Q: What does r2SCAN meta-GGA give for Cu<sub>2</sub>CdGeSe<sub>4</sub> (copper cadmium germanium selenide) (Pc)?
A: The conduction-band density-of-states effective mass is 0.053 m₀, the CB effective density of states at 300 K is 3e+17 cm⁻³, the energy distance from the lowest conduction band to the next is 0.62 eV, the effective mass of a hole (m*<sub>h</sub>) is 0.83 m₀, the m<sub>h</sub>* (DOS) is 1.0 m₀ and the valence band effective density of states N<sub>v</sub> at 300 K is 2.6e+19 cm⁻³.

Q: What does r²SCAN+U shifted to the HSE06 gap give for Fe2(TeO3)3 (Pnma)?
A: The refractive index along the a axis at 589 nm is 2.19, the refractive index n<sub>b</sub> at 589 nm is 2.25 and the refractive index n<sub>c</sub> at 589 nm is 2.17.

Task: estimate the r2SCAN meta-GGA result for La<sub>2</sub>RhPd<sub>3</sub>Al<sub>4</sub> (P-4m2).
Answer: per-atom electron population of the occupied Pd(4d) states 9.3, E<sub>F</sub>-referenced center of mass of the occupied Pd 4d partial DOS -3.78 eV, per-atom electron population of the occupied Al(3p) states 2.0 and E<sub>F</sub>-referenced center of mass of the occupied Al 3p partial DOS -2.74 eV

Task: estimate the r²SCAN+rVV10 result for Rb<sub>2</sub>TiAt<sub>6</sub> (Fm-3m).
Answer: energy separation between the two highest valence bands 0.00 eV